[DFT-r2SCAN] HfS3, free-standing 2D crystal: EA = 4.73 eV
[DFT-r2SCAN] ordered ZrS1.5Se0.5, free-standing 2D crystal, in the unit cell of Sn2S3Se (remark: doubtful): EA = 5.27 eV
[DFT-r2SCAN] TiF3, free-standing 2D crystal, under an in-plane biaxial strain of +2%: EA = 4.86 eV
[DFT-PBE] InI, free-standing 2D crystal: EA = 2.65 eV
[DFT-r2SCAN] WSSe, free-standing 2D crystal, under an in-plane biaxial strain of -1.2% (remark: doubtful): EA = 3.97 eV
[DFT-PBE] ordered Zn0.5Mg0.5O, free-standing 2D crystal: EA = 3.48 eV
[DFT-PBE] SnGeBi4Te8, free-standing 2D crystal, under an in-plane biaxial strain of +2.4%: EA = 4.61 eV
[DFT-HSE06] ordered WSe1.5Te0.5, free-standing 2D crystal (remark: doubtful): EA = 3.66 eV
[HSE06@PBE] GeSe, free-standing 2D crystal, uniaxial ΔL/L0 = +1.6% along the in-plane direction orthogonal to a shortest lattice vector (remark: doubtful): EA = 3.61 eV
[DFT-PBE] BiSbSeTe2, free-standing 2D crystal, in the unit cell of InSbSeTe2 (remark: doubtful): EA = 4.30 eV
[WC] SnO, free-standing 2D crystal, under an in-plane biaxial strain of -1.2%: EA = 2.37 eV
[PBE0@PBE] SnPtSe4, free-standing 2D crystal, uniaxial ΔL/L0 = +2.4% along the in-plane direction orthogonal to a shortest lattice vector: EA = 4.32 eV
[PBE0@PBE] ordered Sb2Se0.5Te2.5, free-standing 2D crystal, under an in-plane biaxial strain of +2%: EA = 4.31 eV
[rSCAN] LuTaS2Se2, free-standing 2D crystal, under an in-plane biaxial strain of +1% (remark: doubtful): EA = 5.87 eV
[optB88-vdW] GeBi2Te4, sheet (remark: doubtful): EA = 4.53 eV
[HSE06@PBE] Bi4SSe5, sheet: EA = 4.82 eV
[PBE0@PBE] BiSbTe3, free-standing 2D crystal (remark: doubtful): EA = 4.05 eV
[DFT-PBE] SbOBr, sheet: EA = 4.63 eV
[DFT-PBE] ordered Cd0.5Zn0.5Br2, free-standing 2D crystal, in the unit cell of CdZnCl4: EA = 3.44 eV
[DFT-PBE] SnS2, free-standing 2D crystal: EA = 5.47 eV
[DFT-PBEsol] SnCdSSe, sheet, -0.8% biaxial strain in its plane: EA = 3.77 eV
[DFT-PBE] PbO, free-standing 2D crystal, under an in-plane biaxial strain of +0.5%: EA = 2.07 eV
[revPBE] Al3TeSeS, free-standing 2D crystal: EA = 3.70 eV
[DFT-HSE06] ordered SnS0.5Se1.5, free-standing 2D crystal: EA = 5.05 eV
[DFT-PBEsol] Sc2SeTe2, free-standing 2D crystal, uniaxial ΔL/L0 = -1.2% along the in-plane direction orthogonal to a shortest lattice vector (remark: doubtful): EA = 4.80 eV
[DFT-PBE] SnSSe, sheet (remark: doubtful): EA = 5.43 eV
[DFT-HSE06] InSbSeTe2, free-standing 2D crystal (remark: doubtful): EA = 4.69 eV
[rSCAN] GeBi2SeTe3, free-standing 2D crystal (remark: doubtful): EA = 5.07 eV
[DFT-PBE] As4Se4BrClI2, free-standing 2D crystal, uniaxial strain εxx = +1.5%, x ∥ shortest lattice vector (remark: doubtful: the k-points may have missed a band edge, or a crossing of bands): EA = 4.10 eV
[DFT-PBE] Al5Ga3Te4Se4, sheet, -0.8% biaxial strain in its plane (remark: doubtful): EA = 3.71 eV
[HSE03] Bi2Te3, free-standing 2D crystal, under an in-plane biaxial strain of +1%: EA = 4.48 eV
[DFT-HSE06] ordered MoS1.5Se0.5, free-standing 2D crystal, under an in-plane biaxial strain of +1% (remark: doubtful): EA = 4.42 eV